Calculated properties

Q: What does r²SCAN + a Boltzmann size-effect model give for SrAg5 in P6/mmm ((11-20) top surface, current along [0001], single crystal with fully diffuse surfaces) (remark: not checked against measurements; its bulk resistivity comes from a calculation that missed its lab check)?
A: The resistivity of a 5 nm wide square wire at 295 K is 16.9 micro-ohm cm, the resistivity of a 10 nm wide square wire at 295 K is 10.6 micro-ohm cm and the resistivity of a 20 nm wide square wire at 295 K is 7.49 micro-ohm cm.

Task: estimate the r²SCAN + a Boltzmann size-effect model result for orthorhombic Mg$_{2}$Cu in Fddd ((100) surface on top, current in-plane and orthogonal to [010], single-crystal, purely diffuse surfaces, axes labelled a shortest, c longest) (remark: not checked against measurements; its bulk resistivity comes from a calculation that missed its lab check).
Answer: resistivity of a 5 nm wide square wire at 295 K 47.4 micro-ohm cm, resistivity of a 10 nm wide square wire at 295 K 27.3 micro-ohm cm and resistivity of a 20 nm wide square wire at 295 K 17.1 micro-ohm cm

Task: estimate the PBEsol + a Boltzmann size-effect model result for cubic Cd$_{3}$In in Pm$\bar{3}$m (J ⟂ [001] within the (110) surface plane, single crystal, Fuchs-Sondheimer-type diffuse surfaces with p = 0) (remark: not checked against measurements; its bulk resistivity comes from a calculation that missed its lab check; the lattice has imaginary phonons at 295 K in one or more functionals).
Answer: resistivity of a 5 nm wide square wire at 295 K 23.8 micro-ohm cm, resistivity of a 10 nm wide square wire at 295 K 15.7 micro-ohm cm and resistivity of a 20 nm wide square wire at 295 K 11.6 micro-ohm cm

Q: What does r²SCAN with spin–orbit coupling + a Boltzmann size-effect model give for D022 TaPd$_{3}$ in I4/mmm (monocrystalline, zero surface specularity, mean over crystallographic orientations) (remark: not checked against measurements; its bulk resistivity comes from a calculation that missed its lab check)?
A: The resistivity of a 5 nm wide square wire at 295 K is 41.9 micro-ohm cm, the resistivity of a 10 nm wide square wire at 295 K is 26.2 micro-ohm cm, the resistivity of a 20 nm wide square wire at 295 K is 18.1 micro-ohm cm and the resistivity of a 50 nm wide square wire at 295 K is 13.4 micro-ohm cm.